Computed values

Within HSE06 hybrid DFT, NiCuO₂ in C2/m, monoclinic is found to have a net magnetic moment μ of 0.00 μ_B/atom.
Within HSE06 hybrid DFT, Ga₅AgTe₈ in P4̄2m, tetragonal is found to have a computed lowest direct bandgap of 1.08 eV.